First-principles data

- InGaZnO4 (R3m) containing 1.4×10²¹ cm⁻³ of Ce_Ga defects (11.1% of Ga sites), ordered uncharged dopants in a crystal with separate gallium and zinc layers, r2SCAN-optimized lattice of the undoped material, spin-orbit effects ignored: TASK on r2SCAN geometries (remark: not checked against measurements; dopant states pin the Fermi level, so the carrier count is an estimate) mean energy of the third-lowest majority-spin Ce f level in the conduction band (above the valence band edge) 4.90 eV, bottom of the third-lowest majority-spin Ce f level in the conduction band (above the valence band edge) 4.89 eV, top of the third-lowest majority-spin Ce f level in the conduction band (above the valence band edge) 4.91 eV, filling of the third-lowest majority-spin Ce f level in the conduction band 0.0 %, share on Ce of the third-lowest majority-spin Ce f level in the conduction band 97 %